DFT results

Within r2SCAN, HfAgZn11 (C2/m) is found to have a permittivity at 633 nm (ε1) of 0.69 and a permittivity at 633 nm (ε2) of 27.
ZrCu6Al6 (Immm) was studied in r2SCAN, where its permittivity at 633 nm (ε1) equals -1.1 and its permittivity at 633 nm (ε2) equals 20.
Within r2SCAN+rVV10, Na2PtBr5 (Cmcm) is found to have a permittivity at 633 nm (ε1) of 3.2 and a permittivity at 633 nm (ε2) of 0.55.
Ba2PtBi2 (C2/m) was studied in r2SCAN+rVV10, where its permittivity at 633 nm (ε1) equals 6.3 and its permittivity at 633 nm (ε2) equals 9.8.
Within r2SCAN, iridium ditelluride (C2/m) is found to have a permittivity at 633 nm (ε1) of 17 and a permittivity at 633 nm (ε2) of 16.
Within r2SCAN, LaRu4B4 (P4_2/n) is found to have a permittivity at 633 nm (ε1) of 12 and a permittivity at 633 nm (ε2) of 24.
Ta2RhB2 (P4/mbm) was studied in r2SCAN, where its permittivity at 633 nm (ε1) equals 10 and its permittivity at 633 nm (ε2) equals 21.
Sc3Zn7Ga4 (C2/m) was studied in r2SCAN, where its permittivity at 633 nm (ε1) equals 0.05 and its permittivity at 633 nm (ε2) equals 26.